First-principles data

r²SCAN predicts that FePtMn$_{3}$Ni$_{3}$ (space group Pm, no. 6) (remark: doubtful: it includes the strain energy of another functional's geometry) has a formation energy of -0.13 eV/atom. HSE06 predicts that ordered Ti$_{4}$Al$_{2.5}$Ga$_{0.5}$ (space group Immm, no. 71) has a formation energy of -0.40 eV/atom. r²SCAN predicts that Li$_{3}$AgHg$_{2}$Si$_{2}$Se$_{8}$ (space group P1, no. 1) (remark: doubtful: it includes the strain energy of another functional's geometry) has a formation energy of -0.72 eV/atom. MACE-MPA-0 (machine-learned potential) predicts that HfGeN$_{2}$O (space group Cc, no. 9) has a formation energy of -1.31 eV/atom. SevenNet-l3i5 (machine-learned potential) predicts that La$_{3}$YAg$_{4}$O$_{4}$ (space group I4mm, no. 107) has a formation energy of -1.91 eV/atom. PBEsol predicts that Ir$_{5}$RhPt$_{2}$Al$_{8}$ (space group Fmmm, no. 69) has a formation energy of -0.94 eV/atom. LDA predicts that ordered CdSe$_{0.25}$Te$_{0.75}$ (space group Amm2, no. 38) has a formation energy of -0.40 eV/atom. HSE06 predicts that Cs$_{2}$CaZn$_{2}$S$_{4}$ (space group C2/m, no. 12) has a formation energy of -1.39 eV/atom. PET-MAD-S 1.6 (machine-learned potential) predicts that Pt$_{2}$CuGa (space group I4/mmm, no. 139) has a formation energy of -0.55 eV/atom. PBEsol predicts that La2Ru3RhSi2P2 (space group C2) has a formation energy of -1.05 eV/atom. HSE06 predicts that K4LiCuAsSb (space group Cm) has a formation energy of -0.49 eV/atom. PET-MAD-S 1.6 (machine-learned potential) predicts that Pt$_{3}$Ag$_{2}$ (space group P$\bar{3}$m1, no. 164) has a formation energy of -0.04 eV/atom. r2SCAN+D3(BJ) gives a nanosheet of SiSTe (space group P2$_{1}$/c, no. 14) (1 layer) a formation energy of -0.36 eV/atom. PBEsol gives Au$_{6}$Sn$_{2}$BiSb$_{3}$ (space group Amm2, no. 38) a formation energy of -0.08 eV/atom. PBEsol gives V$_{3}$Mo$_{2}$ (space group R$\bar{3}$m, no. 166) a formation energy of -0.12 eV/atom. PBEsol predicts that TaVMoC2 (space group R3m) has a formation energy of -0.44 eV/atom. r²SCAN predicts that Zn2SeTe (space group I-42d) has a formation energy of -0.70 eV/atom. r²SCAN predicts that HfAu$_{5}$Zn$_{4}$ (space group P4/mmm, no. 123) has a formation energy of -0.29 eV/atom. HSE06 predicts that Ag$_{5}$Cu$_{4}$ (space group P$\bar{3}$m1, no. 164) (remark: doubtful: it includes the strain energy of another functional's geometry) has a formation energy of 0.08 eV/atom. MS-B86bl gives LaPd$_{2}$SbP (space group P4/nmm, no. 129) (remark: doubtful: it includes the strain energy of another functional's geometry) a formation energy of -1.02 eV/atom. MACE-MPA-0 (machine-learned potential) gives ordered InP$_{0.8}$Sb$_{0.2}$ (space group I$\bar{4}$, no. 82) a formation energy of -0.20 eV/atom. LDA predicts that Mg$_{6}$In$_{8}$Ga (space group R$\bar{3}$, no. 148) (remark: doubtful: it includes the strain energy of another functional's geometry) has a formation energy of -0.03 eV/atom. SevenNet-l3i5 (machine-learned potential) predicts that Ba$_{3}$Cu$_{6}$SiGe$_{2}$ (space group C2/m, no. 12) has a formation energy of -0.29 eV/atom. LDA gives Rh2In5 (space group C2/m) (remark: doubtful: it includes the strain energy of another functional's geometry) a formation energy of -0.28 eV/atom.